[r²SCAN+SOC] Ru2Ta3CN4 [#156]: average DOS within approximately ±0.2 eV of the Fermi level = 0.650 states/eV per atom
[r²SCAN] B2 AlRu [#221]: average DOS within approximately ±0.2 eV of the Fermi level = 0.750 states/eV per atom, Fermi-surface average of vF = 5.863 10⁵ m/s
[GGA-PBEsol] CuCo [#221]: average DOS within approximately ±0.2 eV of the Fermi level = 0.862 states/eV per atom, Fermi-surface average of vF = 3.312 10⁵ m/s, spin polarization near the Fermi level = -66.10 %, largest local magnetic moment (spin contribution) = 1.436 μ_B
[r²SCAN] CrB [Cmcm]: average DOS within approximately ±0.2 eV of the Fermi level = 0.604 states/eV per atom, Fermi-surface average of vF = 3.608 10⁵ m/s
[GGA-PBEsol] Ru2Ni [Cmcm]: average DOS within approximately ±0.2 eV of the Fermi level = 1.111 states/eV per atom, G_VRH = 151.4 GPa, Hill Young's modulus EH = 389.2 GPa, isotropic Poisson ratio (VRH) = 0.285, isotropic aggregate VP = 6.590 km/s, shear sound speed (polycrystalline) = 3.612 km/s
[MGGAC] SnCoSc2 [#123]: average DOS within approximately ±0.2 eV of the Fermi level = 0.459 states/eV per atom, Fermi-surface average of vF = 4.718 10⁵ m/s, spin polarization near the Fermi level = 5.64 %
[rSCAN] NbHf3CN2 [#44]: average DOS within approximately ±0.2 eV of the Fermi level = 0.408 states/eV per atom
[HSE06] Cu3AuPd [#15], +4.5% shear strain between [010] and [100]: average DOS within approximately ±0.2 eV of the Fermi level = 0.227 states/eV per atom
[r²SCAN] Co2NbGe [#225]: average DOS within approximately ±0.2 eV of the Fermi level = 0.363 states/eV per atom, Fermi-surface average of vF = 4.004 10⁵ m/s, spin polarization near the Fermi level = 80.04 %, largest local magnetic moment (spin contribution) = 1.405 μ_B
[r²SCAN] Nb6MoCo [Pmmm]: average DOS within approximately ±0.2 eV of the Fermi level = 0.721 states/eV per atom
[HSE06] InPd2AgAu [#160], on the lattice of AuAgCu2In: average DOS within approximately ±0.2 eV of the Fermi level = 0.243 states/eV per atom
[rev-vdW-DF2] B20 CrGe [#198], -1.5% uniaxial strain along [111]: average DOS within approximately ±0.2 eV of the Fermi level = 1.012 states/eV per atom, spin polarization near the Fermi level = 24.64 %, largest local magnetic moment (spin contribution) = 0.712 μ_B
[GGA-PBEsol] CrB-type GaLa [#63]: average DOS within approximately ±0.2 eV of the Fermi level = 0.955 states/eV per atom, Fermi-surface average of vF = 2.352 10⁵ m/s
[r²SCAN] Ni3Pd3InSn [Pm], -1% biaxial strain in the (010) plane: average DOS within approximately ±0.2 eV of the Fermi level = 0.784 states/eV per atom, energy relative to the unstrained structure = 2.736 meV/atom, average in-plane stress (σxx + σyy)/2 (tensile > 0) = -2.965 GPa
[SCAN+rVV10] PdTeSe [#31]: average DOS within approximately ±0.2 eV of the Fermi level = 0.526 states/eV per atom
[AM05] tetragonal IrTi: average DOS within approximately ±0.2 eV of the Fermi level = 0.990 states/eV per atom, Fermi-surface average of vF = 4.224 10⁵ m/s
[v2-sregTM] Ti3NbMn4 [Pmmm]: average DOS within approximately ±0.2 eV of the Fermi level = 0.990 states/eV per atom
[MS-PBEl] AgAuZr2 [#51]: average DOS within approximately ±0.2 eV of the Fermi level = 0.539 states/eV per atom
[r²SCAN] ordered Cd0.4Hg0.6S0.6Se0.4 [#166]: average DOS within approximately ±0.2 eV of the Fermi level = 0.338 states/eV per atom
[HSE06] WNiP [P-62m], -3.6% uniaxial strain along [0001], other dimensions held: average DOS within approximately ±0.2 eV of the Fermi level = 0.526 states/eV per atom
[rev-vdW-DF2] MoTiS2Te2 [#187], +2.25% biaxial strain in the (0001) plane, other dimensions held: average DOS within approximately ±0.2 eV of the Fermi level = 0.649 states/eV per atom, spin polarization near the Fermi level = 32.68 %, largest local magnetic moment (spin contribution) = 0.189 μ_B, energy relative to the unstrained structure = 10.08 meV/atom, average in-plane stress (σxx + σyy)/2 (tensile > 0) = 3.449 GPa
[HISS] Cu2Pt [#12], at 16 GPa: average DOS within approximately ±0.2 eV of the Fermi level = 0.242 states/eV per atom
[LDA] Ta3Ni5 [Cmmm]: average DOS within approximately ±0.2 eV of the Fermi level = 0.616 states/eV per atom
[r²SCAN] ReTa4 [#87], at 15 GPa: average DOS within approximately ±0.2 eV of the Fermi level = 0.716 states/eV per atom